{"formula": "aqueous-phase reaction of HF₂⁻ with Si(OH)₃-SiH₂F (Si cluster model) that breaks the Si-Si bond", "case": "microsolvated by 3 extra waters, 1 mol/L etchant, associative route", "xc": "r2SCAN-D4/SMD//B3LYP-D4", "remark": "this method missed its lab check; the change with temperature is unreliable", "log10 of the Eyring rate per bond in s⁻¹ (80 °C, 1 mol/L of etchant)": 3.2}
{"formula": "SiH₃-SiH₃/OH⁻ etch reaction (silicon cluster model, Si-Si bond breaking, aqueous)", "case": "microsolvated by 2 extra waters, 1 mol/L etchant, associative route", "xc": "LC-ωPBE-D3(BJ)/SMD//B3LYP-D4", "remark": "this method missed its lab check; the change with temperature is unreliable", "log10 of the Eyring rate per bond in s⁻¹ (80 °C, 1 mol/L of etchant)": 5.4}
{"formula": "Hf–O scission reaction between H₃PO₄ and a water-solvated hafnium silicate cluster (HfF₃-OSi(OH)₃)", "case": "1 M etchant, 3 more waters treated explicitly, bond from the metal to the incoming group forms first", "xc": "ωB97M-V/C-PCM//B3LYP-D4", "remark": "this method missed its lab check; the change with temperature is unreliable; the metal has fewer neighbors than in many solids, so may react far more easily than its film; the metal may hold too few waters; ωB97M-V's barriers on metals are below measured ones; forms with a further bridge, which can be much lower, were left out", "log10 of the Eyring rate per bond in s⁻¹ (80 °C, 1 mol/L of etchant)": 5.6, "log10 of the Eyring rate per bond in s⁻¹ (160 °C, 1 mol/L of etchant)": 6.9}
{"formula": "aqueous Ga-As scission with HF as the etching species (Ga(OH)₂(H₂O)-AsH₂ cluster for GaAs)", "case": "1 M etchant, 6 more waters treated explicitly, bond from the metal to the incoming group forms first", "xc": "ωB97M-V/C-PCM//B3LYP-D4", "remark": "this method missed its lab check; the change with temperature is unreliable; the metal has fewer neighbors than in many solids, so may react far more easily than its film; the metal may hold too few waters; ωB97M-V's barriers on metals are below measured ones", "log10 of the Eyring rate per bond in s⁻¹ (80 °C, 1 mol/L of etchant)": -0.9}
{"formula": "aqueous reaction SiF₃-NHSiH₃ + HF₂⁻ (Si–N scission, SiN_x cluster model)", "case": "microsolvated by 2 extra waters, 1 mol/L etchant, associative route", "xc": "LC-ωPBE-D3(BJ)/SMD//B3LYP-D4", "remark": "this method missed its lab check; the change with temperature is unreliable; a deeper minimum may come first, from which it would be higher; ωB97M-V's Si-N barriers are far below those from measured etch rates", "log10 of the Eyring rate per bond in s⁻¹ (80 °C, 1 mol/L of etchant)": 7.7}
{"formula": "the aqueous cleavage of the Si-N bond of Si(NHSiH3)(NH2)2-NH2 (a cluster model of silicon nitride) by F⁻ with NH4⁺", "case": "3 further explicit waters, etchant at 1 mol/L, its parts already together, associative path", "xc": "r2SCAN-D4/SMD//B3LYP-D4", "remark": "this method missed its lab check; the change with temperature is unreliable; ωB97M-V's Si-N barriers are far below those from measured etch rates", "log10 of the Eyring rate per bond in s⁻¹ (80 °C, 1 mol/L of preassociated etchant)": 6.1}
{"formula": "the aqueous cleavage of the Si-O bond of Si(OH)3-OPO(OH)2 (a cluster model of phosphosilicate glass) by HF2⁻ with NH4⁺", "case": "3 further explicit waters, etchant at 1 mol/L, its parts already together, associative path", "xc": "r2SCAN-D4/SMD//B3LYP-D4", "remark": "this method missed its lab check; the change with temperature is unreliable", "log10 of the Eyring rate per bond in s⁻¹ (80 °C, 1 mol/L of preassociated etchant)": 7.9}
{"formula": "the aqueous cleavage of the Sn-O bond of Sn(OH)3-OSn(OH)3 (a cluster model of SnO2) by HF2⁻", "case": "3 further explicit waters, etchant at 1 mol/L, a path on which the metal first binds the new group", "xc": "PBE0-D3(BJ)/SMD//B3LYP-D4", "remark": "this method missed its lab check; the change with temperature is unreliable; the metal has fewer neighbors than in many solids, so may react far more easily than its film; the metal may hold too few waters; ωB97M-V's barriers on metals are below measured ones; forms with a further bridge, which can be much lower, were left out", "log10 of the Eyring rate per bond in s⁻¹ (80 °C, 1 mol/L of etchant)": 5.3}
{"formula": "cleavage by F⁻ with NH₄⁺ of the Si–O bond of Si(NH₂)(OH)₂–OSiH₃, a silicon oxynitride cluster, in aqueous medium", "case": "associative reaction path, 1 M etchant as a preformed complex, 3 added explicit waters", "xc": "ωB97M-V/C-PCM//B3LYP-D4", "remark": "this method missed its lab check; the change with temperature is unreliable", "log10 of the Eyring rate per bond in s⁻¹ (80 °C, 1 mol/L of preassociated etchant)": 2.8}
{"formula": "HF-assisted hydrolysis of the Si–N bond in the silicon nitride cluster model Si(NH₂)₂(OH)-NHSiH₃ in aqueous solution", "case": "microsolvated by 3 extra waters, 1 mol/L etchant, associative route", "xc": "r2SCAN-D4/SMD//B3LYP-D4", "remark": "this method missed its lab check; the change with temperature is unreliable; probably overstates the barrier, as another protonated group would leave first; ωB97M-V's Si-N barriers are far below those from measured etch rates", "log10 of the Eyring rate per bond in s⁻¹ (80 °C, 1 mol/L of etchant)": 3.4}
{"formula": "aqueous-phase hydrolysis of the Sn-O linkage by H₃O⁺ in the Sn(OH)₃-OSn(OH)₃ cluster representing SnO₂", "case": "microsolvated by 4 additional H2O, c(etchant) = 1 mol/L, bond hydrolysis", "xc": "r2SCAN-D4/SMD//B3LYP-D4", "remark": "this method missed its lab check; the change with temperature is unreliable; the metal has fewer neighbors than in many solids, so may react far more easily than its film; the metal may hold too few waters; ωB97M-V's barriers on metals are below measured ones; forms with a further bridge, which can be much lower, were left out", "log10 of the Eyring rate per bond in s⁻¹ (80 °C, 1 mol/L of etchant)": 6.8, "log10 of the Eyring rate per bond in s⁻¹ (160 °C, 1 mol/L of etchant)": 7.9}
{"formula": "Al-N bond oxidation in an aqueous medium with H₂O₂ as the oxidizing agent (AlN represented by an AlCl₂(H₂O)-NH₂ cluster)", "case": "stepwise oxidation mechanism, 3 additional explicit waters, etchant concentration 1 mol/L", "xc": "r2SCAN-D4/SMD//B3LYP-D4", "remark": "this method missed its lab check; the change with temperature is unreliable; B3LYP-D4 and ωB97M-V disagree, so the saddle may be misplaced; the metal has fewer neighbors than in many solids, so may react far more easily than its film; the metal may hold too few waters; ωB97M-V's barriers on metals are below measured ones", "log10 of the Eyring rate per bond in s⁻¹ (80 °C, 1 mol/L of etchant)": -5.0}
{"formula": "the aqueous oxidation of the Ge-H bond of Ge(SiH3)3-H (a cluster model of SiGe) by H2O2 with NH3", "case": "3 further explicit waters, etchant at 1 mol/L, its parts already together, one-step oxidation", "xc": "r2SCAN-D4/SMD//B3LYP-D4", "remark": "this method missed its lab check; the change with temperature is unreliable; B3LYP-D4 and ωB97M-V disagree, so the saddle may be misplaced; ωB97M-V's barriers for Ge and SiGe are far above those from measured etch rates", "log10 of the Eyring rate per bond in s⁻¹ (80 °C, 1 mol/L of preassociated etchant)": -1.6}
{"formula": "the aqueous cleavage of the Si-C bond of Si(OH)2F-CH3 (a cluster model of a low-k organosilicate) by HF with H3O⁺", "case": "3 further explicit waters, etchant at 1 mol/L, its parts already together, associative path", "xc": "DLPNO-CCSD(T)/CBS//B3LYP-D4 plus ωB97M-V/SMD solvation", "remark": "this method missed its lab check; the change with temperature is unreliable", "log10 of the Eyring rate per bond in s⁻¹ (80 °C, 1 mol/L of preassociated etchant)": -11.8}
{"formula": "SiF₃-SiH₂OH + HO₂⁻ reaction in water (Si–Si bond oxidation, silicon cluster model)", "case": "stepwise oxidation mechanism, 3 additional explicit waters, etchant concentration 1 mol/L", "xc": "DLPNO-CCSD(T)/CBS//B3LYP-D4 plus ωB97M-V/SMD solvation", "remark": "this method missed its lab check; the change with temperature is unreliable", "log10 of the Eyring rate per bond in s⁻¹ (80 °C, 1 mol/L of etchant)": 3.0}
{"formula": "the aqueous cleavage of the Si-O bond of Si(CH2OH)(OH)2-OSiH3 (a cluster model of a low-k film or a silane's monolayer) by HF", "case": "3 further explicit waters, etchant at 1 mol/L, associative path", "xc": "PBE0-D3(BJ)/SMD//B3LYP-D4", "remark": "this method missed its lab check; the change with temperature is unreliable", "log10 of the Eyring rate per bond in s⁻¹ (80 °C, 1 mol/L of etchant)": 3.8}
{"formula": "aqueous oxidation of the Si-Si bond of Si(OH)3-SiH2PH2 (a cluster model of phosphorus-doped silicon) by H2O2", "case": "stepwise oxidation mechanism, 3 additional explicit waters, etchant concentration 1 mol/L", "xc": "LC-ωPBE-D3(BJ)/SMD//B3LYP-D4", "remark": "this method missed its lab check; the change with temperature is unreliable", "log10 of the Eyring rate per bond in s⁻¹ (80 °C, 1 mol/L of etchant)": -7.6}
{"formula": "aqueous-phase reaction of HF₂⁻ with Si(SiH₃)F₂-SiH₃ (Si cluster model) that breaks the Si-Si bond", "case": "microsolvated by 6 extra waters, 1 mol/L etchant, associative route", "xc": "ωB97M-V/C-PCM//B3LYP-D4", "remark": "this method missed its lab check; the change with temperature is unreliable; rough, as its top isn't a saddle; B3LYP-D4 and ωB97M-V disagree, so the saddle may be misplaced", "log10 of the Eyring rate per bond in s⁻¹ (80 °C, 1 mol/L of etchant)": 3.8}
{"formula": "H₂O₂ cleavage of the Ga-N bond in GaCl₂(H₂O)-NHGa(OH)₂(H₂O), a cluster model of GaN, in aqueous solution, with the O-O bond of H₂O₂ left intact", "case": "1 M etchant, 3 more waters treated explicitly, bond from the metal to the incoming group forms first", "xc": "ωB97M-V/C-PCM//B3LYP-D4", "remark": "this method missed its lab check; the change with temperature is unreliable; the metal has fewer neighbors than in many solids, so may react far more easily than its film; the metal may hold too few waters; ωB97M-V's barriers on metals are below measured ones; forms with a further bridge, which can be much lower, were left out", "log10 of the Eyring rate per bond in s⁻¹ (80 °C, 1 mol/L of etchant)": 1.7}
{"formula": "the aqueous cleavage of the Zn-O bond of Zn(OH)(H2O)2-OGa(OH)2(H2O) (a cluster model of an oxide of In, Ga, Zn or Sn, such as IGZO or ITO) by HF2⁻", "case": "3 further explicit waters, etchant at 1 mol/L, a path on which the metal first binds the new group", "xc": "r2SCAN-D4/SMD//B3LYP-D4", "remark": "this method missed its lab check; the change with temperature is unreliable; another path, with a much lower barrier, may be taken instead; rough, as its top isn't a saddle; the metal has fewer neighbors than in many solids, so may react far more easily than its film; the metal may hold too few waters; ωB97M-V's barriers on metals are below measured ones; forms with a further bridge, which can be much lower, were left out", "log10 of the Eyring rate per bond in s⁻¹ (80 °C, 1 mol/L of etchant)": 9.5}
{"formula": "reaction of aqueous HF plus H₃O⁺ that breaks the Hf–N bond in a Hf(OH)₃-NHHf(OH)₃ cluster representing the oxidized surface of hafnium nitride", "case": "with 3 extra waters treated explicitly, 1 mol L⁻¹ preassembled etchant, metal first coordinates the incoming group", "xc": "ωB97M-V/C-PCM//B3LYP-D4", "remark": "this method missed its lab check; the change with temperature is unreliable; the metal has fewer neighbors than in many solids, so may react far more easily than its film; the metal may hold too few waters; ωB97M-V's barriers on metals are below measured ones; forms with a further bridge, which can be much lower, were left out", "log10 of the Eyring rate per bond in s⁻¹ (80 °C, 1 mol/L of preassociated etchant)": 3.3}
{"formula": "the aqueous cleavage of the Hf-O bond of Hf(OSiH3)2(OH)-OSiH3 (a cluster model of a silicate of Hf) by F⁻", "case": "3 further explicit waters, etchant at 1 mol/L, a path on which the metal first binds the new group", "xc": "ωB97M-V/C-PCM//B3LYP-D4", "remark": "this method missed its lab check; the change with temperature is unreliable; the metal has fewer neighbors than in many solids, so may react far more easily than its film; the metal may hold too few waters; ωB97M-V's barriers on metals are below measured ones; forms with a further bridge, which can be much lower, were left out", "log10 of the Eyring rate per bond in s⁻¹ (80 °C, 1 mol/L of etchant)": 1.4}
{"formula": "aqueous cleavage of the Si-Si bond of SiF-Si at a corner of a ten-atom cage cut from silicon and capped with H, as on a (111) face (a cluster model of silicon) by F⁻ with NH4⁺", "case": "associative reaction path, 1 M etchant as a preformed complex, 3 added explicit waters", "xc": "LC-ωPBE-D3(BJ)/SMD//B3LYP-D4", "remark": "this method missed its lab check; the change with temperature is unreliable; B3LYP-D4 and ωB97M-V disagree, so the saddle may be misplaced", "log10 of the Eyring rate per bond in s⁻¹ (80 °C, 1 mol/L of preassociated etchant)": -4.4}
{"formula": "the aqueous oxidation of the Si-Si bond of Si(OH)3-Si(SiH3)(GeH3)2 (a cluster model of SiGe) by HO2⁻", "case": "3 further explicit waters, etchant at 1 mol/L, multistep oxidation", "xc": "ωB97M-V/C-PCM//B3LYP-D4", "remark": "this method missed its lab check; the change with temperature is unreliable", "log10 of the Eyring rate per bond in s⁻¹ (80 °C, 1 mol/L of etchant)": 7.8}